DFT results

r2SCAN+rVV10 predicts that an atomically thin sheet of CoI3 (R-3, #148) (1-layer) has an energy of cleavage of 0.24 J/m2. rVV10 predicts that a sheet of VMn3Te8 (R-3m) (1 layer) has an energy of cleavage of 0.46 J/m2. OFR2 gives Se substituting for S (site 5 of 6) in ZrNbSnS6 (P3m1) (1 in 24) an electronic density of states near the Fermi level (within about 0.4 eV) of 0.274 states/eV per atom. r2SCAN+SOC predicts that neutral Pt_Cu (next to 3 Cu and 9 Pt) in Pt2Cu (P3m1, #156) (Pt-rich environment, 36 atoms per supercell) (remark: doubtful: it includes the strain energy of another functional's geometry) has a defect formation enthalpy ΔHf of -0.10 eV. hybrid DFT (HSE06) predicts that the (110) surface of PbZrF6 (Cmme) (6.2 Å film) has a conduction band minimum below the vacuum level of 2.38 eV. DFT (r2SCAN) gives CsVI3 (P6_3/mmc, #194) (remark: not the ground state) a calculated E_gap of 1.66 eV. PET-OMAD-S+D3(BJ) (machine-learned potential) predicts that Hf3PtSe8 (C2/m, #12) has an average volume per atom of 21.9 Å3/atom. DFT-LDA predicts that a (11-20) slab of Au2Cu2Sn3Bi (P3m1, #156) (10.7 Å thin film) (remark: doubtful: it includes the strain energy of another functional's geometry) has a surface energy σ of 1.00 J/m2. MS0 predicts that a (100) slab of Nb2Co2In (P4/mbm, #127) (14.0 Å thin film) has an electronic density of states near the Fermi level (within about 0.2 eV) of 0.785 states/eV per atom. MACE-MPA-0 (machine-learned potential) predicts that Cu2Co2Cl6IBr (P1, #1) has a formation energy from the elements of -0.61 eV atom⁻¹. revTPSS gives a (100) slab of TlHfS2Cl (P2_1/m, #11) (16.0 Å thin film) (remark: doubtful: it includes the strain energy of another functional's geometry) a surface energy σ of 0.13 J/m2. DFT (PBEsol) predicts that neutral In_Zn in Rh2ZnIn5 (P4_2/m, #84) (32-site supercell) has an electronic density of states near the Fermi level (within about 0.4 eV) of 0.328 states/eV per atom.